Simulation summary

Compound  System  Theory  Remark  Result
reaction Rh(Cp)* → Rh* + (Cp)* on Si-terminated MnP-type RhSi(011) (axes b < a < c)  -  rev-vdW-DF2  this method puts whole depositions too far uphill  reaction energy (each species adsorbed separately) 1.25 eV
solid Pd(C9H12F6NO2)2 (C9H12F6NO2 has SMILES COCCN=C(C)CC([O-])(C(F)(F)F)C(F)(F)F)  molecular crystal, space group P-1, 1 formula unit per primitive cell  r2SCAN+rVV10//rev-vdW-DF2  the same calculation in rev-vdW-DF2 missed its lab check on differences between like compounds  static sublimation energy (no vibrations) 184.4 kJ/mol; sublimation enthalpy at 298 K 178.7 kJ/mol